Task: estimate the a dielectric-dependent hybrid + SOC result for Ba0.5Pb0.5HfO3/Ba0.5Pb0.5Hf0.5Ti0.5O3 on BaHf0.25Ti0.75O3(001).
Answer: valence-band edge of the first layer above that of the second layer -0.0184 eV, computed band gap Eg of the first layer 3.97 eV and computed band gap Eg of the second layer 3.58 eV

Task: estimate the a dielectric-dependent hybrid + SOC result for the β-Ga1.75Al0.25O3/β-AlGaO3 heterojunction, pseudomorphic on β-AlGaO3(001) (remark: this method failed a lab check: barrier for holes).
Answer: valence-band edge of the first layer above that of the second layer 0.110 eV

Task: estimate the HSE06 + SOC result for the Al0.375In0.625P/Ge heterojunction, pseudomorphic on AlAs0.875Sb0.125(110).
Answer: valence-band edge of the first layer above that of the second layer -1.28 eV, computed band gap Eg of the first layer 2.26 eV and computed band gap Eg of the second layer 0.466 eV

Q: What does a dielectric-dependent hybrid + SOC give for the β-Al0.5In0.25Ga1.25O3/β-In0.5Al0.5GaO3 heterojunction, pseudomorphic on β-Al0.5In0.25Ga1.25O3(001) (remark: this method failed a lab check: barrier for holes)?
A: The valence-band edge of the first layer above that of the second layer is -0.105 eV.

Q: What does a dielectric-dependent hybrid + SOC give for the Na0.5K0.5TaO3/BaTiO3 heterojunction, pseudomorphic on Ba0.5Pb0.5TiO3(001)?
A: The valence-band edge of the first layer above that of the second layer is -0.442 eV, the computed band gap Eg of the first layer is 3.91 eV and the computed band gap Eg of the second layer is 3.20 eV.

Task: estimate the HSE06 + SOC result for the Ga0.8125Al0.1875N/In0.0625Al0.125Ga0.8125N heterojunction, pseudomorphic on Ga0.8125Al0.1875N(0001) (remark: this method failed a lab check: barrier for holes).
Answer: valence-band edge of the first layer above that of the second layer -0.140 eV

Q: What does HSE06 + SOC give for the Ga0.9375Al0.0625As/Ge heterojunction, pseudomorphic on GaAs(110)?
A: The valence-band edge of the first layer above that of the second layer is -0.628 eV, the computed band gap Eg of the first layer is 1.38 eV and the computed band gap Eg of the second layer is 0.711 eV.

Q: What does a dielectric-dependent hybrid + SOC give for the β-Ga1.5In0.5O3/β-AlGa0.5In0.5O3 heterojunction, pseudomorphic on β-Ga1.5In0.5O3(010) (remark: this method failed a lab check: barrier for holes)?
A: The valence-band edge of the first layer above that of the second layer is 0.0600 eV.

Task: estimate the HSE06 + SOC result for MgSe/GaAs on MgS0.5Se0.5(110).
Answer: valence-band edge of the first layer above that of the second layer -1.89 eV, computed band gap Eg of the first layer 3.50 eV and computed band gap Eg of the second layer 0.841 eV

Q: What does HSE06 + SOC give for the Ga0.5625Al0.4375N/Ga0.125Al0.875N heterojunction, pseudomorphic on GaN(0001) (remark: this method failed a lab check: barrier for holes)?
A: The valence-band edge of the first layer above that of the second layer is 0.190 eV.

Q: What does a dielectric-dependent hybrid + SOC give for the NaNbO3/LaSc0.75Ga0.25O3 heterojunction, pseudomorphic on SrTiO3(001)?
A: The valence-band edge of the first layer above that of the second layer is -0.166 eV, the computed band gap Eg of the first layer is 3.48 eV and the computed band gap Eg of the second layer is 6.41 eV.

Task: estimate the a dielectric-dependent hybrid + SOC result for the β-Ga2O3/β-Al0.25In0.25Ga1.5O3 heterojunction, pseudomorphic on β-Al0.5Ga1.5O3(−201) (remark: this method failed a lab check: barrier for holes).
Answer: valence-band edge of the first layer above that of the second layer -0.118 eV

Task: estimate the a dielectric-dependent hybrid + SOC result for the Pb0.5Sr0.5TiO3/SrTiO3 heterojunction, pseudomorphic on SrTiO3(001).
Answer: valence-band edge of the first layer above that of the second layer 0.843 eV, computed band gap Eg of the first layer 2.54 eV and computed band gap Eg of the second layer 3.45 eV

Q: What does a dielectric-dependent hybrid + SOC give for the β-Ga1.5In0.5O3/β-Ga1.75In0.25O3 heterojunction, pseudomorphic on β-Ga1.5In0.5O3(010) (remark: this method failed a lab check: barrier for holes)?
A: The valence-band edge of the first layer above that of the second layer is 0.0163 eV.

Q: What does HSE06 + SOC give for the Ge/Al0.5625In0.4375P heterojunction, pseudomorphic on GaAs(110)?
A: The valence-band edge of the first layer above that of the second layer is 1.38 eV and the computed band gap Eg of the first layer is 0.711 eV.

Q: What does a dielectric-dependent hybrid + SOC give for the BaTiO3/KSb0.5Nb0.5O3 heterojunction, pseudomorphic on KSb0.5Nb0.5O3(001)?
A: The valence-band edge of the first layer above that of the second layer is 0.619 eV, the computed band gap Eg of the first layer is 3.20 eV and the computed band gap Eg of the second layer is 4.53 eV.

Task: estimate the HSE06 + SOC result for the ZnO/Mg0.125Cd0.1875Zn0.6875O heterojunction, pseudomorphic on ZnO(0001) (remark: this method failed a lab check: barrier for holes).
Answer: valence-band edge of the first layer above that of the second layer 0.0681 eV

Q: What does HSE06 + SOC give for the Ge/Cd0.8125Zn0.1875S heterojunction, pseudomorphic on Ge(110)?
A: The valence-band edge of the first layer above that of the second layer is 1.89 eV, the computed band gap Eg of the first layer is 0.716 eV and the computed band gap Eg of the second layer is 2.23 eV.

Q: What does a dielectric-dependent hybrid + SOC give for BaZrO3/SrZrO3 on LaInO3(001)?
A: The valence-band edge of the first layer above that of the second layer is 0.137 eV, the computed band gap Eg of the first layer is 5.27 eV and the computed band gap Eg of the second layer is 5.92 eV.

Q: What does HSE06 + SOC give for CdS/InP on InP(110)?
A: The valence-band edge of the first layer above that of the second layer is -0.910 eV, the computed band gap Eg of the first layer is 2.09 eV and the computed band gap Eg of the second layer is 1.38 eV.
Experimentally, the interface of InP with CdS has a valence band offset of 0.77 eV (InP's edge is the higher, (110) face, crystalline CdS on InP(110), photoemission).

Q: What does a dielectric-dependent hybrid + SOC give for the Pb0.5Sr0.5SnO3/SrSnO3 heterojunction, pseudomorphic on Pb0.5Sr0.5SnO3(001)?
A: The valence-band edge of the first layer above that of the second layer is 1.06 eV, the computed band gap Eg of the first layer is 3.29 eV and the computed band gap Eg of the second layer is 4.22 eV.

Task: estimate the HSE06 + SOC result for the GaSb/In0.0625Al0.1875Ga0.75As0.375Sb0.625 heterojunction, pseudomorphic on In0.85Ga0.15As(001).
Answer: valence-band edge of the first layer above that of the second layer 0.289 eV and computed band gap Eg of the first layer 0.661 eV

Q: What does HSE06 + SOC give for Al0.6875Ga0.3125N/Al0.4375Ga0.5625N on AlN(0001) (remark: this method failed a lab check: barrier for holes)?
A: The valence-band edge of the first layer above that of the second layer is -0.190 eV.

Task: estimate the a dielectric-dependent hybrid + SOC result for the LaScO3/AgSb0.5Ta0.5O3 heterojunction, pseudomorphic on KTa0.75Sb0.25O3(001).
Answer: valence-band edge of the first layer above that of the second layer -0.508 eV, computed band gap Eg of the first layer 6.21 eV and computed band gap Eg of the second layer 3.47 eV

Q: What does a dielectric-dependent hybrid + SOC give for the BaTiO3/Ba0.5Pb0.5Sn0.25Ti0.75O3 heterojunction, pseudomorphic on Ba0.5Pb0.5Sn0.25Ti0.75O3(001)?
A: The valence-band edge of the first layer above that of the second layer is -0.337 eV, the computed band gap Eg of the first layer is 3.18 eV and the computed band gap Eg of the second layer is 2.89 eV.

Task: estimate the HSE06 + SOC result for the AlN/Al0.8125In0.1875N heterojunction, pseudomorphic on GaN(0001) (remark: this method failed a lab check: barrier for holes).
Answer: valence-band edge of the first layer above that of the second layer -0.321 eV

Task: estimate the HSE06 + SOC result for the InSb0.125P0.875/Mg0.6875Zn0.3125Se heterojunction, pseudomorphic on InP(110).
Answer: valence-band edge of the first layer above that of the second layer 1.43 eV, computed band gap Eg of the first layer 0.959 eV and computed band gap Eg of the second layer 2.97 eV

Q: What does a dielectric-dependent hybrid + SOC give for the PbTiO3/Sr0.5Ba0.5TiO3 heterojunction, pseudomorphic on Sr0.5Ba0.5TiO3(001)?
A: The valence-band edge of the first layer above that of the second layer is 0.820 eV, the computed band gap Eg of the first layer is 2.44 eV and the computed band gap Eg of the second layer is 3.29 eV.

Task: estimate the a dielectric-dependent hybrid + SOC result for the PbZrO3/SrSn0.25Zr0.75O3 heterojunction, pseudomorphic on PbZrO3(001).
Answer: valence-band edge of the first layer above that of the second layer 1.28 eV, computed band gap Eg of the first layer 3.49 eV and computed band gap Eg of the second layer 6.14 eV

Q: What does a dielectric-dependent hybrid + SOC give for PbHfO3/PbSnO3 on PbSnO3(001)?
A: The valence-band edge of the first layer above that of the second layer is 0.274 eV, the computed band gap Eg of the first layer is 3.54 eV and the computed band gap Eg of the second layer is 3.00 eV.

Q: What does a dielectric-dependent hybrid + SOC give for the β-AlGa0.75In0.25O3/β-AlGaO3 heterojunction, pseudomorphic on β-AlGa0.75In0.25O3(−201) (remark: this method failed a lab check: barrier for holes)?
A: The valence-band edge of the first layer above that of the second layer is 0.174 eV.

Q: What does a dielectric-dependent hybrid + SOC give for the SrSn0.5Hf0.5O3/SrSn0.25Hf0.75O3 heterojunction, pseudomorphic on BaHf0.75Sn0.25O3(001)?
A: The valence-band edge of the first layer above that of the second layer is -0.0258 eV, the computed band gap Eg of the first layer is 6.32 eV and the computed band gap Eg of the second layer is 6.30 eV.